DFT results

| crystal | symmetry | experiment | method | result |
|---|---|---|---|---|
| Zn3AsIBr2 | Pm | - | r²SCAN+rVV10 shifted to the HSE06 gap | static refractive index n(0) 2.24; ε$_∞$ 5.02; index of refraction at 589 nm 2.38; birefringence in the long-wavelength limit 0.065; refractive-index anisotropy at 589 nm 0.106; photon energy hν at the 1 per micron onset of direct absorption 2.69 eV |
| BaCu$_7$Zn$_5$ | No. 44 | - | r²SCAN | mean atoms-in-molecules (AIM) basin volume for Ba 24.1 Å^3; mean atoms-in-molecules (AIM) basin volume for Cu 14.4 Å^3; mean atoms-in-molecules (AIM) basin volume for Zn 14.5 Å^3 |
| Mg$_3$PtCu$_2$ | No. 164 | - | r²SCAN | calculated band-gap energy 0.00 eV |
| SnWF6 | C2/c | - | HSE06 | calculated band-gap energy 2.07 eV |
| Nb$_2$MoO$_6$ | No. 12 | - | r²SCAN+U | stiffness coefficient c$_{11}$ 425 GPa; stiffness coefficient c$_{12}$ 161 GPa; stiffness coefficient c$_{13}$ 138 GPa; stiffness coefficient c$_{22}$ 390 GPa; stiffness coefficient c$_{23}$ 189 GPa; stiffness coefficient c$_{33}$ 240 GPa |
| C$_{16}$H$_{26}$B$_2$N$_2$O$_8$ | No. 1 | - | r²SCAN+rVV10 shifted to the HSE06 gap | photon energy hν at the 1 per micron onset of direct absorption 5.21 eV; calculated energy difference ΔE (absorption onset minus band gap) 0.00 eV; photon energy hν at the 10 per micron onset of direct absorption 5.22 eV; direct contribution to the absorption coefficient at 589 nm 0.00 per μm; limiting efficiency of a 0.5-micrometre-thick solar cell based on the direct absorption spectrum 0.0 % |
| RbYPuBr6 | P-31c | - | r²SCAN+U | Pu-site μ$_{spin}$ magnitude (incl. SOC) 5.38 Bohr magnetons; total spin moment M$_{spin}$ with spin–orbit coupling (SOC) 5.86 μB per formula unit |
| CsAgCdTe$_2$ | No. 119 | - | HSE06 | calculated band-gap energy 1.86 eV |
| Nb2RuPd | P4/mmm | - | r²SCAN | Nb 4d electron count per atom (filled states) 4.1; DOS-weighted average of E − E$_F$ over occupied Nb 4d states -2.34 eV; Ru 4d electron count per atom (filled states) 7.3; DOS-weighted average of E − E$_F$ over occupied Ru 4d states -2.44 eV; Pd 4d electron count per atom (filled states) 9.1; DOS-weighted average of E − E$_F$ over occupied Pd 4d states -3.92 eV |
| FeCo$_2$ | No. 65 | - | r²SCAN | CIE L* 78; colour parameter a* -1; b* 0.00; colour coordinate C* (CIELAB) 1 |
| Zr$_2$Al$_4$C$_5$ | No. 166 | - | r²SCAN | interband ε$_2$ at 0.5 eV 9.8; interband ε$_2$ at 0.75 eV 5.0; interband ε$_2$ at 1 eV 6.7; interband ε$_2$ at 1.25 eV 9.6; interband ε$_2$ at 1.5 eV 9.6; interband ε$_2$ at 2 eV 14 |
| ZrO$_2$ (zirconium dioxide) | No. 62 | ZrO2 (phase not stated): refractive index 2.1 (at 633 nm), electronic permittivity 4.8 (from refractive index squared), size of the birefringence 0.07 | r²SCAN shifted to the HSE06 gap | static refractive index n(0) 2.14; ε$_∞$ 4.60; index of refraction at 589 nm 2.19; birefringence in the long-wavelength limit 0.073; refractive-index anisotropy at 589 nm 0.078; Abbe number 40 |